First-principles data

| crystal | symmetry | system | theory | remark | result |
|---|---|---|---|---|---|
| Si | - | N-Bi pair (N_i–Bi_Si), charge +2, atom: Bi with 4 Si at 2.64 to 2.77 Å, part of the defect | PBEsol ΔSCF on r²SCAN geometries | such values missed their lab check, which had only other elements; one k-point can split like atoms by about 0.3 eV; the frozen core may make Bi's shifts too large; less sure, as charge may have moved towards the hole | core-level Bi 4f binding-energy shift (relative to Bi on Si's site at charge +1) 0.20 eV |
| Al(CH3CH(CH2)CH3)2 adsorbed on Al-terminated θ-CuAl2(001) | - | - | RPBE//rev-vdW-DF2 | the same calculation in rev-vdW-DF2 missed its lab check | formation energy (against Al(s), CH4(g) and H2(g)) 6.45 eV |
| amorphous indium gallium zinc oxide with an atomic ratio of In:Ga:Zn = 5:1:3 | - | Zn atom (bonded to 4 O at 1.94 to 2.07 Å), sample 4, generated by quenching, no defect introduced | r²SCAN with semicore states | such values missed their lab check; a learned potential made the glass | quadrupole coupling C_Q of ⁶⁷Zn 19.4 MHz |
| GaN (wurtzite), Sc content 50% of cation sites | - | (0001) film, +2% biaxial strain, Ga24Sc24N48 SQS cell, homogeneous polarization switching via the h-BN-like structure | r²SCAN | not checked against measurements | switching barrier 103.4 meV per formula unit; energy of the reversed state relative to the start, with the dopants left in place 2.2 meV per formula unit |
| zinc-blende Si0.5Ge0.5 | No. 216 | Mn replacing Si, chemically ordered alloy, total spin moment of 2 μ_B in the +1 charge state and 3 μ_B in the 0 charge state | DD-r²SCAN | may be a broken-symmetry spin state; the carrier changes its orbital on the way; such barriers missed their lab check, and real ones can be far lower | Marcus capture barrier (hole capture at charge 0) 0.01 eV |
| amorphous indium gallium zinc oxide with an atomic ratio of In:Ga:Zn = 2:1:3 | - | O atom (bonded to 1 In, 1 Ga and 1 Zn; 2.93 Å from the defect) at an O vacancy holding one H (charge +1; as H on metal; the missing O was bonded to 2 In, 1 Ga and 1 Zn; nearest metals In at 2.1 Å, In at 2.3 Å, Ga at 2.3 Å, Zn at 3.0 Å and Zn at 3.4 Å) | LAK on r²SCAN geometries | such values missed their lab check; a learned potential made the glass | quadrupole coupling C_Q of ¹⁷O -2.11 MHz |
| a shorted capacitor of tetragonal (P4mm) PbTiO3 (001) between Co-ended CoAl(001) electrodes | - | 17 cation planes thick, ending in PbO, CsCl-type CoAl strained to fit the film, abrupt single-domain model | spin-polarized r²SCAN+rVV10 on geometries relaxed without spin | the same calculation in r2SCAN+rVV10 missed its lab check; sensitive to spin; carriers spilled into the film in r2SCAN+rVV10, so barriers and fields reflect a pinned band edge, not the interface; includes any change in the interface's bonding | change in the electron barrier on polarization switching (pointing away from the electrode minus toward it) 0.38 eV |
| Ti in place of one Si atom 4.1 Å below the Si-terminated NbSi2(10-12) surface | - | - | rev-vdW-DF2 | this method missed its lab check on pure metals | substitution energy (Ti taken from solid Ti, Si returned to solid Si) 0.97 eV |
| single silver atom supported on bare m-HfO2(-111) | - | unreacted adsorbed state | GGA-PBEsol | the same calculation in r2SCAN+rVV10 missed its lab check | binding energy against the free atom (positive if bound) 0.77 eV |
| gaseous BCl2(OH) | - | - | PBE0-D3(BJ) | - | dipole moment 1.74 D; HOMO energy -9.11 eV; calculated HOMO-LUMO gap 8.61 eV; zero-point energy 57.0 kJ/mol; standard entropy at 298 K 296 J/(mol K); harmonic wavenumber of the strongest infrared band 1131 cm-1 |
| gaseous Ga(EtCp)Me2⁺ | - | doublet, rearranged, cation of: (ethylcyclopentadienyl)dimethylgallium | ωB97X-D3(BJ) | - | shortest Ga-C distance 1.937 Å |
| reaction Rh(acac)3* → Rh(CH3C(O)CHC(CH2)O)(acac)2* + H* on Rh(111) precovered with 3.8 CO per nm² | - | 1.57 nm² cell, acac: acetylacetonate | harmonic transition-state theory on r²SCAN+rVV10//rev-vdW-DF2 | the same calculation in rev-vdW-DF2 missed its lab check on clean surfaces' barriers; the barrier may be too high, as the path starts above the reactants' lowest state; any barrier to entering the layer is left out; the slab's lower magnetic state isn't used; may be too fast, as any rise to the separated fragments isn't counted | log10 of the reaction probability per collision from the gas (300 °C, if the layer doesn't block it) 0.0 |
| gallium zinc oxide (amorphous, 5 Ga per 1 Zn) | - | Ga atom (bonded to 5 O; 3.40 Å from the defect) at interstitial H (charge -1; as H on metal; nearest metals Ga at 1.7 Å, Ga at 2.0 Å, Ga at 2.2 Å, Ga at 2.7 Å and Ga at 2.9 Å) | r²SCAN | such values missed their lab check; a learned potential made the glass; usually not the lowest form at this charge | quadrupole coupling C_Q of ⁷¹Ga 15.1 MHz; field-gradient asymmetry η 0.66 |
| Ge-O bond breaking by H2O2(aq), without O-O scission, in GeO2 modeled as a Ge(OH)3-OGe(OH)3 cluster | - | plus 3 explicit H2O, etchant conc. 1 M, proceeding associatively | ωB97M-V/SMD//B3LYP-D4 | this method missed its lab check | electronic energy of the product complex relative to the separated reactants -38.2 kJ/mol |
| gas-phase dissociative electron attachment e⁻ + RhMe(CO)2 → Rh(CO)2⁻ + CH3 | - | - | B2GP-PLYP-D3(BJ)//ωB97X-D3(BJ) | not checked against measurements | thermochemical threshold energy at 0 K -0.25 eV |
| O vacancy with 2 added F atoms near the amorphous SiO2/amorphous InGaZnO4 interface | - | 3.1 angstroms inside the InGaZnO4 (amorphous) from interface 2 | HISS | one site in one model; shallow levels aren't counted | stable charge across the gap of amorphous InGaZnO4 0.00 e |
| alpha-Al2O3 | R-3c | Si on Al's site next to a vacancy of O, charge 0, spin 1/2, about C1 symmetry, nucleus: Al with 5 O at 1.87 to 2.05 Å, 3.11 Å from the atom with the most spin | r²SCAN on HSE06 geometries | this charge is never the stable one; the isotropic part lacks core polarization | isotropic ²⁷Al hyperfine coupling a 489 MHz; axial ²⁷Al hyperfine coupling b (A∥ = a + 2b) 19.4 MHz |
| clean GaN(10-10) slab | - | O atom (in C5H7O2; bonded to C, and to Ga of the surface; one of 2 alike) of reacted acetylacetone (enol) (split into C5H7O2 (on Ga) and H (on N)), adsorbed at an areal density of 1.01/nm² | HSE06 ΔSCF on r²SCAN+rVV10 geometries | its lab check passed, but had no case like this; other products may be lower | core-level O 1s binding energy (from the vacuum level of the adsorbate-free surface, calibrated to one measured line) 536.61 eV |
| benzene adsorbed on bare NiSi(010), in the setting Pnma, whose b is the shortest axis | - | coverage 0.89 × 10¹⁴ cm⁻², molecular state | r²SCAN+rVV10 | the thin slab distorts; the surface is metastable, as it has a lower form | shortest bond from adsorbate C to surface Ni 2.10 Å; shortest bond from adsorbate C to surface Si 2.03 Å; largest change in C-C bond length on adsorption 0.127 Å; largest change in C-H bond length on adsorption 0.015 Å |
| gaseous YOBr | - | name: bromooxoyttrium | ωB97X-D3(BJ) | - | harmonic wavenumber (mode 1 of 3 in ascending order) 112 cm-1; harmonic wavenumber (mode 2 of 3 in ascending order) 263 cm-1; harmonic wavenumber (mode 3 of 3 in ascending order) 886 cm-1 |
| alpha-SnO | - | interstitial Ti | HSE | a lower state may be missing; a charge may not be stable; a further charge may be stable; this method missed its lab check | highest stable charge 2 e |
| CoSi2 | Fm-3m | randomly placed P atoms on Si sites, 12.1 per 100 lattice sites, or 18% of the Si sites, atoms at rest, averaged over directions | PBEsol + Kubo-Greenwood | not checked against measurements; the extrapolation to zero broadening is over 20% unsure | residual resistivity 10.3 μΩ cm; residual resistivity per defect concentration 0.85 μΩ cm per % of sites |
| gas-phase dissociative electron attachment e⁻ + GeMe2F → GeMeF + CH3⁻ | - | - | ωB97M-V//ωB97X-D3(BJ) | not checked against measurements | thermochemical threshold energy at 0 K 1.53 eV |
| amorphous InGaZnO4 surface bearing 6.9 OH groups per nm² | - | reaction C4H9S* → C4H8 + S* + H* at a full inhibitor layer of butanethiol (bound by BuSH + OH* → C4H9S* + H2O; 5.2 per nm²), supercell area of 1.16 nm² | transition-state theory on HSE06-D3(BJ)//r²SCAN+rVV10 | r2SCAN+rVV10 missed its lab check on layers' densities and losses; one patch of a glass that a learned potential made; other bonds change too; the slab has a lower form; with estimated vibrations | log10 of the rate constant of the forward reaction in s⁻¹ (250 °C) -7.1 |